DFT results

1. La$_3$Mg$_7$In$_4$ [Immm]: r2SCAN+rVV10 B$_0$ 46 GPa